DFT results

When interstitial O at the 52.2° Σ75 asymmetric GB in bcc W with (3 -4 0)/(2 -11 10) planes (ML-potential energy ranking 106 of 117 (1 = lowest energy), solute loading 0.66 atoms per nm²) is calculated with RPBE (remark: not checked against measurements; it moved off that site as it relaxed), the segregation energy relative to the most stable bulk W site (negative = bound) is -1.05 eV.